Computed values

Formula; Symmetry; Functional; Remark; Result
FeGa4Al; I4/mcm; r2SCAN+DMFT at 600 K with a fixed double counting, paramagnetic; -; "band gap of the paramagnetic state from DMFT 0.0 eV; effective mass enhancement from dynamical mean-field theory 1.50; γ_DMFT per f.u. 15.6 mJ/(mol K²); max. local √⟨m_z²⟩ (DMFT) 1.77 Bohr magnetons; largest long-lived local moment along one axis in paramagnetic DMFT 0.58 Bohr magnetons"
Co3Bi; P21/c; r2SCAN+rVV10; -; formation energy per atom 0.04 eV per atom
SmBe2ScS5; P-4m2; r2SCAN+rVV10; -; "ρ_calc 3.75 g/cc; decomposition energy (negative if stable) 314 meV per atom; DOS at the Fermi level 0.16 per eV per atom"
ordered In0.5Ga2.5N2; R-3m; DFT-r2SCAN; -; volume per atom 13.9 A^3/atom
Y11VB18O3; P3m1; DFT-r2SCAN; -; "shear modulus μ 151 GPa; E 350 GPa"
Y2Mn3Se3Br6; R3c; DFT-r2SCAN; the magnetic order is undecided; "maximum local magnetic moment 4.24 Bohr magnetons; magnetization 0.00 T; energy by which FM order is favored over the best competing order -96 meV per magnetic atom"
YCu3O3; P2/c; DFT-r2SCAN; -; formation energy per atom -1.67 eV per atom
post-aragonite SrCO3; Pmmn; DFT-r2SCAN; -; r2SCAN high-frequency relative permittivity 2.94